crystal	symmetry	theory	surface energy [J/m²]
(01$\bar{1}$2) In$_2$(CN$_2$)$_3$ surface	#167	r²SCAN	0.5